Simulation summary

gas-phase PH3 activation by Ru(C6H6) through oxidative addition to yield RuH(C6H6)(PH2) was studied in ωB97X-D3(BJ) (ωB97X-V for some structures), where its entropy of reaction at 298 K and 1 bar equals -152.2 J/(mol K) and its ΔZPVE from reactants to products equals 11.1 kJ mol⁻¹.